Computed values

[HISS+SOC] orthorhombic Co3RuSi8 (Fmmm), Ni at the Co position (site 2 of 2), 1 in 6: near-Fermi-level density of states (DOS, window half-width ≈ 0.4 eV) = 0.283 states/eV per atom
[PBEsol] monoclinic Al8Mn4Lu (C2/m), Ni at the Al position (14-fold site), 1 in 16: near-Fermi-level density of states (DOS, window half-width ≈ 0.4 eV) = 0.761 states/eV per atom
[optB88-vdW] monoclinic PdPt8Ca2Sr (C2/m), neutral Pt antisite on the Ca site, 36-atom cell: near-Fermi-level density of states (DOS, window half-width ≈ 0.4 eV) = 0.661 states/eV per atom
[r2SCAN] Y3RhAgPdGa3 (P-6): near-Fermi-level density of states (DOS, window half-width ≈ 0.4 eV) = 0.671 states/eV per atom, ΔE_mix vs. P-62m Y3RhPd2Ga3 and P-62m Y3RhAg2Ga3 = 1.316 meV atom⁻¹
[r2SCAN] rhombohedral CuPdF6 (R-3): near-Fermi-level density of states (DOS, window half-width ≈ 0.4 eV) = 0.281 states/eV per atom, DOS spin polarization near E_F = -99.96 %, max. atomic spin moment m_s = 0.899 Bohr magnetons
[HSE06] Y10Ga3Bi3 (P-62m), neutral Y vacancy (next to 2 Bi, 3 Ga and 10 Y), 32-atom cell: near-Fermi-level density of states (DOS, window half-width ≈ 0.4 eV) = 0.593 states/eV per atom
[HSE06] CoPd7 (Fm-3m): near-Fermi-level density of states (DOS, window half-width ≈ 0.4 eV) = 0.484 states/eV per atom, DOS spin polarization near E_F = -64.07 %, max. atomic spin moment m_s = 2.598 Bohr magnetons
[HISS] BaCu2InS4 (I-42m), Ga substituting for In, 1 in 4: near-Fermi-level density of states (DOS, window half-width ≈ 0.4 eV) = 0.282 states/eV per atom
[r2SCAN] tetragonal Pd3W (I4/mmm), Li at the Pd position (site 2 of 2), 3.7% Li: near-Fermi-level density of states (DOS, window half-width ≈ 0.4 eV) = 0.622 states/eV per atom
[N12] cubic CuAu3 (Pm-3m), Ta at the Au position, 1 in 24: near-Fermi-level density of states (DOS, window half-width ≈ 0.4 eV) = 0.376 states/eV per atom
[PBEsol] tetragonal ReBa3O6 (I4/m): near-Fermi-level density of states (DOS, window half-width ≈ 0.4 eV) = 0.484 states/eV per atom, DOS spin polarization near E_F = 20.42 %, max. atomic spin moment m_s = 0.231 Bohr magnetons
[PBEsol] monoclinic Nb2PdS2Se4 (C2/m), neutral vacancy on the Se sublattice (next to 2 Nb and 1 Pd), 27-atom cell: near-Fermi-level density of states (DOS, window half-width ≈ 0.4 eV) = 0.354 states/eV per atom
[BEEF-vdW] MgScCu4 (F-43m), neutral Sc-on-Mg antisite, 48-atom cell: near-Fermi-level density of states (DOS, window half-width ≈ 0.4 eV) = 0.566 states/eV per atom
[TASK] rock-salt HfN, Gd at the Hf position, 1 in 16: near-Fermi-level density of states (DOS, window half-width ≈ 0.4 eV) = 0.271 states/eV per atom, DOS spin polarization near E_F = -1.25 %, total spin magnetic moment of the cell = 6.864 Bohr magnetons, max. atomic spin moment m_s = 6.759 Bohr magnetons
[HSE06] PdAu7 (Fm-3m), Ag substituting for Au (next to 12 Au), 14.3% Ag: near-Fermi-level density of states (DOS, window half-width ≈ 0.4 eV) = 0.254 states/eV per atom
[HSE06] tetragonal RhMo2Ti2 (I4/mmm), Nb at the Mo position, 1 in 10: near-Fermi-level density of states (DOS, window half-width ≈ 0.4 eV) = 0.325 states/eV per atom